According to r²SCAN with HSE06 band edges, substitutional Eu on the Ag site in BaAg₂O₂ in I4₁/amd, No. 141 (remark: further charges may be stable) has a transition level above valence band (+2/+1) of 1.38 eV, a transition level below conduction band (+2/+1) of 1.68 eV, a transition level above valence band (+1/0) of 2.91 eV and a transition level below conduction band (+1/0) of 0.15 eV. According to r2SCAN meta-GGA, an interstitial Fe atom paired with a substitutional Ga dopant in Si (remark: at or just beyond a band edge in HSE06) has a transition level above valence band (0/-1) of 0.62 eV. According to HSE06 hybrid DFT, In on Sb's site in Mg2InSbN4 in Pmn21 has a transition level above valence band (+1/-1) of 1.02 eV, a transition level below conduction band (+1/-1) of 1.22 eV, a transition level above valence band (-1/-2) of 1.47 eV and a transition level below conduction band (-1/-2) of 0.77 eV. According to r2SCAN meta-GGA, substitutional Si on the La site paired with substitutional Si on the La site in hexagonal La₂O₃ (remark: the host may rearrange around Si_La–Si_La(-2)) has a transition level above valence band (0/-2) of 3.94 eV. According to DD-RSH-CAM, interstitial H in SbAs3Se6 in P21/m has a transition level above valence band (+1/-1) of 0.72 eV and a transition level below conduction band (+1/-1) of 0.15 eV. According to HSE06 hybrid DFT, Ta on Hf's site in HfZrO4 in Pc (an ordered alloy) (remark: some electrons of Ta_Hf(-3) may be the host's own) has a transition level above valence band (-1/-3) of 5.14 eV and a transition level below conduction band (-1/-3) of 0.44 eV. According to DD-RSH-CAM, substitutional Li on the Zn site in Zn₂Ge₂AsP₃ in C2, No. 5 has a transition level above valence band (0/-1) of 0.02 eV and a transition level below conduction band (0/-1) of 1.77 eV. According to r²SCAN with HSE06 band edges, substitutional O on the N site in Li₅La₅Si₄N₁₂ in P4̄b2, No. 117 (site 8i at 0.03 0.33 0.81) (remark: further charges may be stable) has a transition level above valence band (+1/0) of 3.48 eV and a transition level below conduction band (+1/0) of 0.06 eV.